HSE06 ΔSCF on r2SCAN+rVV10 geometries predicts that a surface O atom (bonded to 2 Al, and to Al of the adsorbate; accepting an H bond from O; 0.1 Å above the adsorbate-free surface's top heavy atom) beside the adsorbed product of the step O-AlEt2* + H2O → O-AlEt(OH)* + C2H6 (earlier: AlEt3 monomer binds at O-H and loses Et as C2H6) on hydroxyl-covered (0001) face of alpha-Al2O3 bearing 15.3 bridged OH groups per square nanometre (0.73 nm⁻² coverage) (remark: its lab check passed, but had no case like this; the product may have lower forms) has a core-level O 1s binding energy (from the vacuum level of the adsorbate-free surface, calibrated to one measured line) of 534.07 eV and a core-level O 1s binding-energy shift (relative to the substrate's own line) of -0.09 eV.
PBEsol ΔSCF on r2SCAN+rVV10 geometries predicts that a surface O atom (bonded to 3 Hf, and to Hf of the adsorbate; 1.1 Å below the adsorbate-free surface's top heavy atom) beside intact adsorbed Hf(NEtMe)4 on hydroxylated m-HfO2(-111) slab with 2.3 singly coordinated and 2.3 bridge-bonded OH groups per nm² of surface (0.76 nm⁻² coverage) (remark: its lab check passed, but had no case like this) has a core-level O 1s binding energy (from the vacuum level of the adsorbate-free surface, calibrated to one measured line) of 535.22 eV and a core-level O 1s binding-energy shift (relative to the substrate's own line) of -0.13 eV.
HSE06 ΔSCF on r2SCAN+rVV10 geometries gives an O atom (in CO2; bonded to C, and to Si of the surface; accepting an H bond from O) of reacted CO2 (inserted into a surface Si-O bond) on SiO2 (amorphous, 4.1 surface OH per nm²) (0.69 nm⁻² coverage) (remark: its lab check passed, but had no case like this; one small patch, and a learned potential made the glass; the surface is metastable, as it has a lower form; other products may be lower) a core-level O 1s binding energy (from the vacuum level of the adsorbate-free surface, calibrated to one measured line) of 539.55 eV and a core-level O 1s binding-energy shift (relative to the substrate's own line) of 1.38 eV.
RPBE ΔSCF on r2SCAN+rVV10 geometries predicts that a surface O atom (bonded to 3 Mo, and to Hf of the adsorbate; 0.2 Å above the adsorbate-free surface's top heavy atom; one of 2 alike) beside reacted HfCl4 (split into Cl3Hf (on Mo and O) and Cl (on Mo)) on Mo(110) with one threefold-site O atom per two top-layer Mo atoms (2×1 periodicity) (0.89 nm⁻² coverage) (remark: its lab check passed, but had no case like this; other products may be lower) has a core-level O 1s binding energy (from the Fermi level, calibrated to one measured line) of 530.94 eV.
r2SCAN ΔSCF on r2SCAN+rVV10 geometries predicts that a surface O atom (bonded to 2 Ga; 0.4 Å below the surface's top heavy atom) of bare amorphous InGaZnO4 (remark: its lab check passed, but had no case like this; one small patch, and a learned potential made the glass) has a core-level O 1s binding energy (from the vacuum level, calibrated to one measured line) of 535.70 eV, a core-level O 1s binding-energy shift (relative to the substrate's own line) of -0.34 eV, an initial-state part of the O 1s shift (relative to the substrate's own line) of -0.66 eV and a final-state (screening) part of the O 1s shift (relative to the substrate's own line) of 0.32 eV.
PBEsol ΔSCF on r2SCAN+rVV10 geometries predicts that a surface O atom (bonded to 2 Zr, and to C of the adsorbate; level with the adsorbate-free surface's top heavy atom) beside intact adsorbed acetylacetone (enol) on clean monoclinic ZrO2(-111) surface (0.75 nm⁻² coverage) (remark: its lab check passed, but had no case like this; at best metastable, as a reacted form is lower) has a core-level O 1s binding energy (from the vacuum level of the adsorbate-free surface, calibrated to one measured line) of 536.25 eV and a core-level O 1s binding-energy shift (relative to the substrate's own line) of 0.91 eV.